Task: estimate the r2SCAN result for Ti3Nb2C4 (space group C2/m).
Answer: V/N 11.7 Å³ per atom

Task: estimate the r2SCANh result for FeTi$_{15}$S$_{32}$ (space group Cm, monoclinic).
Answer: computed energy gap 0.36 eV